At the r2SCAN+SOC level, a neutral Ag-site vacancy in Ag2Au9Pd (#123) (24-atom supercell) shows a density of states within about 0.4 eV of the Fermi level of 0.308 states/eV per atom.
According to r2SCAN+SOC, a neutral In-site vacancy (6-fold site) in In7Mg2Ba3 (#12) (36-atom supercell) has a density of states within about 0.4 eV of the Fermi level of 0.445 states/eV per atom.
At the mBEEF level, Nb2TaCaO8 (#8) shows a density of states within about 0.4 eV of the Fermi level of 0.254 states/eV per atom.
According to r2SCAN+rVV10, a Mn-for-Ru substitution in AgRuO4 (#15) (sublattice concentration 1/4) has a density of states within about 0.4 eV of the Fermi level of 0.407 states/eV per atom.
According to HSE06, a neutral Al vacancy (next to 12 Al, 1 Fe and 1 La) in LaFeAl11 (P-1) (26-atom cell) has a density of states within about 0.4 eV of the Fermi level of 0.357 states/eV per atom.
At the OFR2 level, RuMoNb6 (#200) shows a density of states within about 0.4 eV of the Fermi level of 1.004 states/eV per atom.
According to LDA, Ni2NbHfSi4 (#99) has a density of states within about 0.4 eV of the Fermi level of 0.588 states/eV per atom.
At the BEEF-vdW level, Pt substituting for Ir in UIr2Ge2 (I4/mmm) (1 in 10) (remark: not the ground state) shows a density of states within about 0.4 eV of the Fermi level of 1.316 states/eV per atom, a spin polarisation near the Fermi level of 63.36 %, a net spin moment of the cell of 12.87 μB and a largest spin moment on one atom of 2.326 μB.
According to GAM, a neutral He interstitial in Pd2SnSe3 (P-3) (36-atom cell) has a density of states within about 0.4 eV of the Fermi level of 0.498 states/eV per atom.
According to HSE06, a Si-for-Ga substitution in GaInAs2 (#166) (sublattice concentration 1/7) has a density of states within about 0.4 eV of the Fermi level of 0.399 states/eV per atom.
According to r²SCAN, Ni9SiSb2 (P4/mmm) has a density of states within about 0.4 eV of the Fermi level of 0.681 states/eV per atom.
According to HSE03, a neutral Ta vacancy (next to 6 Mo and 8 Ta) in Ta3Mo2 (R-3m) (35-atom cell) has a density of states within about 0.4 eV of the Fermi level of 0.737 states/eV per atom.
At the r2SCAN+rVV10+SOC level, a Ta-for-Hf substitution (next to 2 Se and 4 Te) in Hf4SSe4Te3 (#1) (sublattice concentration 1/8) shows a density of states within about 0.4 eV of the Fermi level of 0.271 states/eV per atom.
At the PBEsol level, a neutral Zn-site vacancy in Ga5ZnY (#123) (28-atom supercell) shows a density of states within about 0.4 eV of the Fermi level of 0.350 states/eV per atom.
According to HSE12s, neutral As on the Al site (next to 6 As) in Al2PAs (#166) (32-atom supercell) has a density of states within about 0.4 eV of the Fermi level of 0.230 states/eV per atom.
According to BEEF-vdW, Pt substituting for Ti (site 2 of 2) in Ti3NiS6 (R-3) (16.7% Pt) has a density of states within about 0.4 eV of the Fermi level of 0.554 states/eV per atom.
At the PBEsol level, Cu2Co2MoNb3 (#99) shows a density of states within about 0.4 eV of the Fermi level of 0.984 states/eV per atom.
According to MS-B86bl, MnPd5As (P4/mmm) has a density of states within about 0.4 eV of the Fermi level of 0.352 states/eV per atom, a spin polarisation near the Fermi level of 27.52 % and a largest spin moment on one atom of 4.173 μB.
According to LDA, a Pb-for-Sn substitution in Sn2Ta (#153) (sublattice concentration 1/18) has a density of states within about 0.4 eV of the Fermi level of 0.438 states/eV per atom.
According to r2SCAN+SOC, MoTiSiGe (#25) has a density of states within about 0.4 eV of the Fermi level of 0.568 states/eV per atom.
At the HSE06 level, ZnCo2Y2 (#127) (remark: doubtful: it relaxed to a cell whose proportions differ from the given one's by over 8%) shows a density of states within about 0.4 eV of the Fermi level of 0.539 states/eV per atom.
According to HSE06, an Ag-for-Au substitution (site 4 of 5) in CuAu14Mg (#123) (sublattice concentration 1/28) has a density of states within about 0.4 eV of the Fermi level of 0.246 states/eV per atom.
According to PBEsol, Pt substituting for Pd (site 2 of 5) in Pd12AuSn3 (P4/mmm) (1 in 24) has a density of states within about 0.4 eV of the Fermi level of 0.727 states/eV per atom.
At the PBEsol level, a neutral Co-on-Au antisite in Sr2CoAuN (P4/mmm) (30-atom cell) shows a density of states within about 0.4 eV of the Fermi level of 0.525 states/eV per atom, a spin polarisation near the Fermi level of -18.41 %, a net spin moment of the cell of 1.353 μB and a largest spin moment on one atom of 1.484 μB.
At the rMS-RPBEl level, a neutral Nb-on-W antisite in Ta2NbWC2 (P3m1) (24-atom cell) shows a density of states within about 0.4 eV of the Fermi level of 0.331 states/eV per atom.
According to r²SCAN, a neutral Cr-site vacancy in C15 Cr2Zr (#227) (24-atom supercell) has a density of states within about 0.4 eV of the Fermi level of 1.038 states/eV per atom.
According to r2SCAN+SOC, Nb3Ti5CN7 (#8) has a density of states within about 0.4 eV of the Fermi level of 0.402 states/eV per atom.
According to optB88-vdW, Pt3Sc2Ca (#123) has a density of states within about 0.4 eV of the Fermi level of 0.513 states/eV per atom.
According to PBEsol, BaAgAlGaSn (C2) has a density of states within about 0.4 eV of the Fermi level of 0.372 states/eV per atom and an energy of mixing from BaAgAlGa2 and BaAgAlSn2 in the Imm2 structure of -11.85 meV/atom.
At the PBEsol level, a Pb-for-Ge substitution in Co5Ge3 (#193) (sublattice concentration 1/12) shows a density of states within about 0.4 eV of the Fermi level of 0.997 states/eV per atom, a spin polarisation near the Fermi level of -34.05 %, a net spin moment of the cell of 11.4 μB and a largest spin moment on one atom of 0.804 μB.
At the rev-vdW-DF2 level, AlWTi2 (#225) shows a density of states within about 0.4 eV of the Fermi level of 0.688 states/eV per atom.
At the SG4 level, a neutral H interstitial in HfNi6Si4 (P-6m2) (33-atom cell) shows a density of states within about 0.4 eV of the Fermi level of 0.453 states/eV per atom.